Zr9Mo4Fe in P63/mmc, neutral Zr vacancy, site 12k at 0.2 0.4 0.06, Zr-rich
functional: r²SCAN
remark: ends as Fe on Zr's site beside a vacancy of Fe
defect formation energy: 1.6 eV

Mg2Rh5GaB2 (magnesium rhodium gallium boride) in P4/mbm, neutral V(Mg) defect, Mg-rich
functional: r²SCAN
defect formation energy: 2.9 eV

La2MnRh3Ge4 in P-4m2, neutral Mn vacancy, Mn-rich
functional: r²SCAN
defect formation energy: 1.0 eV

SnS2 in Fd-3m, neutral Sn vacancy, Sn-rich
functional: r²SCAN
defect formation energy: 3.7 eV

Ni2Ge (nickel germanide) in P63/mmc, neutral V(Ge) defect, Ge-rich
functional: r²SCAN
remark: Another defect let the crystal relax to a form that is 8 meV per atom lower, so the crystal may be unstable, though in a metal so small a gain may come from the sampling of k-points
defect formation energy: 0.4 eV

Cd7ZnTe8 in F-43m, neutral Zn vacancy, Zn-rich
functional: r²SCAN+rVV10
defect formation energy: 2.6 eV

SrAl4O7 (strontium aluminum oxide) in C2/c, neutral V(Sr) defect, Sr-rich
functional: r²SCAN
defect formation energy: 10.7 eV

Co2Zn11 in I-43m, neutral Zn vacancy, site 8c at 0.4 0.4 0.4, Zn-rich
functional: r²SCAN
defect formation energy: 0.6 eV

Al4SiO8 in C2/m, neutral O vacancy, site 4i at 0.44 0 0.07, O-rich
functional: r²SCAN
defect formation energy: 6.6 eV

Rb2Se2O7 in C2/c, neutral Rb vacancy, Rb-rich
functional: r²SCAN
defect formation energy: 6.5 eV

Sr3CuIrO6 (strontium copper iridium oxide) in C2/c, neutral V(O) defect, site 8f at 0.06 0.34 0.04, O-rich
functional: r²SCAN
defect formation energy: 3.6 eV

grossite (Al4CaO7), neutral V(Al) defect, site 8f at 0.12 0.44 0.74, Al-rich
functional: r²SCAN
defect formation energy: 12.6 eV